Simulation summary

The reaction O-SiH(NMe2)2* + H2O → O-SiH(NMe2)(OH)* + HNMe2 (co-reactant's ligand exchange; following O-H* + SiH(NMe2)3 → O-SiH(NMe2)2* + HNMe2; the grafted Si is bonded to one O of the surface) on amorphous SiO2 with 4.1 OH groups per square nanometer (1.45 nm² surface cell) was studied in rev-vdW-DF2//r2SCAN+rVV10 (remark: r2SCAN+rVV10 missed its lab check on barriers; a higher saddle may lie on the way; one patch of a glass that a learned potential made; the by-product is still bonded), where its ΔE‡_rev (adsorbed products) equals 0.34 eV.
Within transition-state theory on optB88-vdW//r2SCAN+rVV10, H2 adsorbed on amorphous HfO2 surface with 6.7 OH groups per nm² following the reaction MoOCl4 → MoOCl3* + Cl* (1.19 nm² supercell) (remark: not checked against measurements; one patch of a glass that a learned potential made; the precursor's own reaction is doubtful; the reference surface relaxed to a lower form) is found to have a base-10 logarithm of the rate constant for desorption of the intact molecule in s⁻¹ at 150 °C of 11.9, a base-10 logarithm of the rate constant for desorption of the intact molecule in s⁻¹ at 250 °C of 11.8, a base-10 logarithm of the rate constant for desorption of the intact molecule in s⁻¹ at 350 °C of 11.7 and a base-10 logarithm of the rate constant for desorption of the intact molecule in s⁻¹ at 450 °C of 11.6.
The reaction BCl3 → BCl2* + Cl* (dissociative adsorption) on bare a-InGaZnO4 (1.16 nm² supercell) was studied in r2SCAN+rVV10 (remark: this method missed its lab check on barriers; no saddle was found; one patch of a glass that a learned potential made), where its activation barrier (from the start of the path) equals 0.00 eV.
Within PBE0-D3(BJ)/SMD//B3LYP-D4 with no outer waters, the complex formation equilibrium C3H4O4 + [TiO(H2O)5]²⁺ ⇌ [TiO(C3H4O4)(H2O)4]²⁺ + H2O in aqueous medium (ligand, in any protonation state: malonate) (remark: not checked against measurements, and ωB97M-V/SMD's mean absolute error on binding constants is 8.1 log units) is found to have a logarithm of the equilibrium constant (log_10 K) at 25 °C of -1.7.
Within r²SCAN, Cu in Fm-3m, cubic (sheared along [-1-12] on (111), cell otherwise free to relax) (remark: past the first instability in r2SCAN) is found to have a shortest interatomic distance d(Cu–Cu) at the highest stress for pairs that were neighbours before straining of 2.37 Å and a maximum Cu-Cu distance at maximum stress among pairs that are neighbors at zero strain of 2.84 Å.
Within r2SCAN+rVV10, single Mg adatom on a free-standing pristine GaSe monolayer (at its final position after adsorption) (remark: this method missed its lab check) is found to have an atom-to-midplane distance of the sheet of 5.22 Å.
Within r2SCAN+rVV10//rev-vdW-DF2, the surface step H2O* + I* → HI* + OH* on the (0001) face of ruthenium (remark: the same calculation in rev-vdW-DF2 missed its lab check; the top lies below the separated reactants or products) is found to have a transition-state energy relative to the separately adsorbed reactants of 1.93 eV.
Within HSE06 on r2SCAN geometries, an O atom (bonded to 1 In and 2 Ga; 2.71 Å from the defect) at an O vacancy holding one H (charge +1; as H on metal; the missing O was bonded to 1 In, 2 Ga and 1 Zn; nearest metals Zn at 1.9 Å, In at 2.0 Å, Ga at 2.4 Å, Ga at 2.9 Å and Ga at 3.2 Å) in amorphous indium gallium zinc oxide with an atomic ratio of In:Ga:Zn = 1:2:1 (remark: such values missed their lab check; a learned potential made the glass; includes a lasting rearrangement of the glass) is found to have a C_Q(¹⁷O) of 5.86 MHz.
The etch step (*Si)(*SiH)2SiH + CF2(g) → (*Si)(*SiH)SiH-CF2-*SiH (CF2 inserting into the Si-Si chain bond) on (110) surface of silicon with every outermost atom terminated by a single hydrogen atom (1.25 nm² surface cell) was studied in r2SCAN+rVV10 (remark: this method missed its lab check on barriers), where its activation barrier relative to the adsorbed reactants equals 0.33 eV, its transition-state energy relative to the separated reactants equals 0.18 eV, its reverse barrier equals 1.75 eV and its overall activation barrier ΔE‡ (largest uphill difference between any state and a subsequent one) equals 0.33 eV.
a gas-phase ligand-exchange intermediate (reactants Al(CH3)2Cl + BH3, products AlH(CH3)2 + BH2Cl) (total spin 0, having both the existing and the new bonds) was studied in PW6B95-D3(BJ)//ωB97X-D3(BJ) (remark: not checked against measurements), where its 298 K enthalpy referenced to the isolated reactants equals -90.7 kJ mol⁻¹.
An In atom (bonded to 5 O; 3.95 Å from the defect) at interstitial H (charge -1; as a hydroxyl; nearest metals Zn at 2.5 Å, Zn at 2.6 Å, Zn at 2.7 Å, In at 2.8 Å and Zn at 3.0 Å) in amorphous In-Zn-O with In:Zn = 1:1 was studied in LAK on r2SCAN geometries (remark: such values missed their lab check, which had only other elements; a learned potential made the glass; it may ionize in a larger cell; metals trap two of the electrons, and in HSE06 such forms are almost never as stable as charge +1; includes a lasting rearrangement of the glass), where its QCC C_Q for In-115 equals -200 MHz.
Within HISS, near-interface Si_Ga plus H in an a-HfO2/a-InGaZnO4 stack (2.8 Å from interface 1 on the amorphous InGaZnO4 side) (remark: one site in one model; includes a wider rearrangement of the stack; not checked against measurements) is found to have a defect passivation energy, H2 molecule reference, mid-gap Fermi level of amorphous InGaZnO4 (negative = energy released) of -2.34 eV.
Within transition-state theory on optB88-vdW//r2SCAN+rVV10, the reaction C2H5O* + H2 → EtOH + H* at a full inhibitor layer of ethanol (bound by EtOH + OH* → C2H5O* + H2O; 5.4 per nm²) on amorphous Al2O3 surface bearing 7.2 OH groups per nm² (at a gas pressure of 10 Pa, in a 1.11 nm² simulation cell) (remark: r2SCAN+rVV10 missed its lab check on layers' densities and losses; one patch of a glass that a learned potential made; the reference surface relaxed to a lower form; the slab has a lower form) is found to have an activation energy for reaction out of the adsorbed state from the Arrhenius equation at 250 °C of 1.49 eV, a common logarithm of the forward reaction rate coefficient (per second, from the adsorbed state) at 250 °C of -3.0, a log10 of the backward rate constant (s⁻¹) at 250 °C of 12.7, an Arrhenius activation energy for desorption of the gaseous product at 250 °C of 0.72 eV, a log10(k_des/s⁻¹) of the gaseous product at 250 °C of 11.2 and a log10 of the reaction probability per impingement at T = 250 °C of -18.6.
the reaction MoH(CO)3* → MoH(CO)2* + CO* on Mo(110) was studied in harmonic transition-state theory on RPBE//rev-vdW-DF2, where its log10 of the rate constant of the forward reaction in s⁻¹ at 200 °C equals 11.0, its log10 of the rate constant of the forward reaction in s⁻¹ at 300 °C equals 11.3, its log10 of the rate constant of the forward reaction in s⁻¹ at 400 °C equals 11.5 and its log10 kb (s⁻¹ per site, unit coverages) at 300 °C equals 7.6.
Ge in Fd-3m, cubic (sheared along [-1-12] on (111), cell otherwise free to relax) was studied in HSE06 on r2SCAN geometries (remark: the same calculation in r2SCAN missed its lab check; a rough estimate, from a coarse k-mesh; in r2SCAN an instability sets in before the peak), where its τ_ideal (est. at r2SCAN γ_peak) equals 9.98 GPa.
Within PBEsol, a single Al adatom at an A step (with a square microfacet), with Co in every second site of its edge, of Al(111) (remark: the same calculation in r2SCAN+rVV10 missed its lab check on metal adatoms; the clean slab's structure differs between functionals; the added element's arrangement is assumed; one such structure, met by chance) is found to have an E_ads relative to the isolated atom, incorporated or surface-restructured configuration of -4.454 eV.